Calculated properties

With HSE06, we obtain for La₂Rh₂Ag intermetallic (No. 10) (+1.2% biaxial strain in the (001) plane) a DOS within ~0.2 eV of EF of 0.453 states/eV per atom. With rMS-RPBEl, we obtain for ZrAuCuSn intermetallic (No. 216) a DOS within ~0.2 eV of EF of 0.411 states/eV per atom.